DFT results

When HgIn2PbICl3 [Cm] is calculated with PET-OMat-S+D3(BJ) (machine-learned potential), the volume per atom is 31.1 A^3/atom.
When a (11-20)-oriented surface of VW<sub>2</sub>CN<sub>2</sub> [P-6m2] (8.5 Å thin film) is calculated with MACE-MPA-0 (machine-learned potential), the E<sub>surf</sub> is 2.44 J/m^2.
We ran DFT (r2SCAN) on a silver-on-gold substitution in La<sub>2</sub>Ni<sub>4</sub>AuSb<sub>3</sub> [P-4m2] (1/4 substitution) and found that its near-Fermi-level density of states (DOS, window half-width ≈ 0.4 eV) is 0.543 states/eV per atom.
We ran DFT (PBEsol) on the (11-20) surface of Mo2Ru3Ni [P-6m2] (6.8 Å film) and found that its electron work function is 4.26 eV.
When Ba<sub>2</sub>HgSbBi [Cmc2<sub>1</sub>] is calculated with r²SCAN+D4+SOC (remark: doubtful: the gap is so narrow that the bands may be crossed or inverted), the calculated minimum direct band gap is 0.024 eV.
When MgIrAgIn [F-43m] is calculated with DFT (LDA) (remark: doubtful: it includes the strain energy of another functional's geometry), the E<sub>f</sub> is -0.22 eV atom⁻¹.
We ran DFT (PBEsol) on Zr<sub>2</sub>Ni<sub>3</sub> [Cmce] and found that its near-Fermi-level density of states (DOS, window half-width ≈ 0.4 eV) is 1.002 states/eV per atom.
When the (010) surface of Mn3ReO6 [P21/c] (10.5 Å film) is calculated with r²SCAN+rVV10 (remark: not the ground state; doubtful), the CBM depth below vacuum is 4.80 eV.
We ran DFT (r2SCAN) on Y<sub>6</sub>Ni<sub>6</sub>Al<sub>2</sub>Ga [Immm] and found that its E<sub>f</sub> is -0.56 eV atom⁻¹.
When InSb<sub>3</sub>S<sub>2</sub>Te<sub>4</sub> [Pm] is calculated with r²SCAN+D3(BJ), the volume per atom is 29.9 A^3/atom.
When W<sub>2</sub>CoPt [I4/mmm] is calculated with EV93, the near-Fermi-level density of states (DOS, window half-width ≈ 0.2 eV) is 0.754 states/eV per atom and the average band velocity magnitude at E<sub>F</sub> is 4.439 10⁵ m/s.
When a neutral rhodium-on-germanium antisite (9-fold site) in ZrRh<sub>6</sub>Ge<sub>4</sub> [P-6m2] (33 atoms/cell) is calculated with hybrid DFT (HSE06), the near-Fermi-level density of states (DOS, window half-width ≈ 0.4 eV) is 0.399 states/eV per atom.